DFT results

According to rev-vdW-DF2, the formation of Ti(CH₃CH(CH₂)CH₃)F₃* and Al(CH₃CH(CH₂)CH₃)2F* from TiF₃* and Al(CH₃CH(CH₂)CH₃)3F* on the Al-terminated (110) facet of Al₃Ti (remark: the barrier may be too low, as DFT didn't follow the whole path) has an Al-C bond length in the transition state (breaking bond) of 2.32 Å, a C-Ti separation at the saddle point for the nascent bond of 2.37 Å, a TS imaginary mode frequency with a frozen slab (absolute value) of 340 cm^-1, a Bader charge on the adsorbate in the transition state (net) of -2.03 e and a ZPVE correction to the forward barrier height of 0.01 eV.
At the HSE06-D3//r2SCAN+rVV10 level, ClF3 adsorbed on hydroxylated rutile SnO2(110), with 4.7 terminal OH and 4.7 bridging OH per nm² (coverage 0.78 per nm², intact) (remark: not checked against measurements; depends on the slab's thickness; a bond of the surface opens) shows an electronic adsorption energy ΔE_ads, exothermic negative of -0.70 eV.
At the LAK + Boltzmann transport with a constant mean free path level, tetragonal Mg₂Ir₅GaB₂ (P4/mbm) (geometry optimized at the r²SCAN level) (remark: the same calculation in r2SCAN missed its lab check) shows an apparent charge-carrier density from the modulus of the mean Hall constant at 295 K of 2.06 ×10²² cm⁻³ and a μ_Hall/ℓ (T = 295 K, MFP ℓ in nm) of 1.78 cm² V⁻¹ s⁻¹.
At the r2SCAN+rVV10 level, the reaction Hacac → acac* + H* (by O-H scission; Hacac = acetylacetone (enol)) on wurtzite-type CoO(0001) surface with a bridging OH coverage of 5.7 nm⁻² (model of the native oxide of Co) (1.40 nm² supercell) (remark: the saddle may be that of another motion) shows a Bader partial charge on the reacting Co atom in the transition-state structure of 1.32 e and a Bader partial charge on the reacting H atom in the transition-state structure of 0.60 e.
At the HSE06+rVV10 on r2SCAN+rVV10 geometries level, single Mo atom on freestanding 1H-MoSe₂ monolayer with one Se vacancy in the top Se layer (remark: the same calculation in r2SCAN+rVV10 missed its lab check; the top is a crossing of two electronic states) shows a saddle-point energy for permeation relative to the free atom of -0.82 eV and a ΔETS for passing through the sheet (ref. adatom on pristine sheet) of 0.19 eV.
At the HISS level, a missing nitrogen atom in wurtzite AlN (P6₃mc) (spin magnetic moments of 0 and 1 μB in charge states +1 and 0, respectively) (remark: from an extrapolated curve; such barriers missed their lab check, and real ones can be far lower) shows a height of the crossing point above the initial-state minimum in the configuration coordinate diagram, electron capture at q = +1 of 0.20 eV.
At the r²SCAN level, an O atom (bonded to 3 In; 3.51 Å from the defect) at an O vacancy holding one H (charge +1; as H on metal; the missing O was bonded to 1 In and 2 Ga; nearest metals Ga at 2.1 Å, Ga at 2.5 Å, In at 3.1 Å, Ga at 3.2 Å and Ga at 3.6 Å) in amorphous In-Ga oxide (In:Ga = 2:1) (remark: such values missed their lab check; a learned potential made the glass) shows an oxygen-17 quadrupolar coupling C_Q of 6.04 MHz and a quadrupolar asymmetry of 0.61.
At the rev-vdW-DF2 level, lanthanum atom replacing platinum in a free-standing 1T-PtSe₂ monolayer shows a favored charge state with the Fermi energy at the gap centre of 0.00 e.
At the ωB97M-V/C-PCM//B3LYP-D4 level, the aqueous cleavage of the Si-O bond of Si(OH)3-OH by NH2OH (by its O) (3 further explicit waters, etchant at 1 mol/L, associative path) (remark: this method missed its lab check) shows a complexation free energy at 25 °C (reactant complex minus separated reactants) of 25.5 kJ/mol, a ΔG_TS1 relative to the sum of the isolated reactants (Si–O bond making, T = 25 °C) of 53.3 kJ/mol, a relative free energy ΔG of the adduct IM1 at 25 °C (separated reactants taken as zero) of 40.7 kJ/mol, a Gibbs energy ΔG of transition state 2 (transfer of hydrogen) relative to the infinitely separated reactants at 25 °C of 77.7 kJ/mol, a Gibbs free energy change from the separated reactants to the second intermediate, an adduct, at 25 °C of 71.6 kJ/mol and a Gibbs free energy of the product complex relative to the separated reactants at 25 °C of 27.1 kJ/mol.
According to r2SCAN+rVV10//rev-vdW-DF2, the surface reaction CH₃NC_ads → CH₂NC_ads + H_ads on CoSi(100), Co/Si termination (remark: the same calculation in rev-vdW-DF2 missed its lab check; the slab's lower magnetic state isn't used) has an energy barrier for the surface reaction from the adsorbed initial state of 1.08 eV.
At the r2SCAN+rVV10 level, HCl adsorbed on the clean InAs(110) surface (non-dissociative adsorption, θ = 0.64 nm⁻²) shows a shortest Cl-In bond length between adsorbate and surface of 2.85 Å and a largest Δd(Cl-H) on adsorption of 0.114 Å.
According to RPBE//rev-vdW-DF2, F atom transfer from adsorbed SiF₃CH₃ to the Si-terminated NiSi₂(111) surface, leaving SiF₂CH₃* (remark: the reactant is unbound in this method, so this means little) has an energy barrier for the surface reaction from the adsorbed initial state of 1.48 eV.
At the CCSD(T)//ωB97X-D3(BJ) level, gaseous WHF3 (name: trifluorohydridotungsten) (remark: not checked against measurements; a ground state's spin is unsure) shows an adiabatic EA of 1.55 eV and a negative-ion vertical detachment energy of 2.56 eV.
At the PBEsol ΔSCF on r2SCAN+rVV10 geometries level, a C atom (bonded to 3 F and C; one of 2 alike) of intact adsorbed hexafluoroacetylacetone (enol) on clean Cu(111) (adsorbed at a surface density of 1.14 × 10¹⁴ per cm²) (remark: its lab check passed, but had no case like this) shows a C 1s core-electron binding energy (CEBE) from EF on a scale anchored to one measured line of 291.05 eV.
According to rev-vdW-DF2, Rh(acac)2 adsorbed on Al/Rh-terminated RhAl(110) (acac: acetylacetonate) has a longest C-C bond length in the adsorbate of 1.53 Å, a max. Rh-O bond length (adsorbate) of 2.21 Å, a max. C-O bond length (adsorbate) of 1.45 Å and a Rh–C bond length in the adsorbate of 2.10 Å.
At the PBEsol on rescaled r2SCAN geometries level, Cl at a vacancy trap on the Os sublattice of cubic OsAl (Pm3̄m) (remark: not checked against measurements) shows a log₁₀ cv for 50% Cl trapping at 100 °C (cv in vacancies per host atom) of -61.5, a log₁₀ cv for 50% Cl trapping at 400 °C (cv in vacancies per host atom) of -34.9 and a log₁₀ cv for 50% Cl trapping at 800 °C (cv in vacancies per host atom) of -22.5.